Simulation summary

Sr<sub>3</sub>Ti<sub>2</sub>RuO<sub>9</sub> [P4/mmm, No. 123]
functional: DFT-PBEsol
remark: doubtful
heat of formation: -2.80 eV atom⁻¹

ordered PbGe<sub>0.5</sub>Sn<sub>0.5</sub> [P3m1, No. 156]
functional: DFT (r2SCAN)
remark: doubtful: it includes the strain energy of another functional's geometry
heat of formation: 0.28 eV atom⁻¹

InAlN2 [P3m1]
functional: DFT (LDA)
lattice parameter a: 3.285 Å
c: 10.77 Å
D<sub>calc</sub>: 5.604 g/cc
mean nearest-neighbor separation: 1.955 Å

K<sub>3</sub>CrO<sub>3</sub> [I-43m, No. 217]
functional: PBE+U
lattice parameter a: 10.80 Å